Calculated properties

According to PET-MAD-S 1.6+D3(BJ) (machine-learned potential), Al₅As₂P₃ (space group No. 160) (-1.5% biaxial strain in the (0001) plane) has a volume per atom of 20.7 Å³/atom.
According to r²SCAN, MgZnSeS (space group P1) (+1.2% biaxial strain in the (001) plane) has a strain energy of 1.919 meV atom⁻¹ and an average of the two in-plane principal stresses (tension taken as positive) of 1.151 GPa.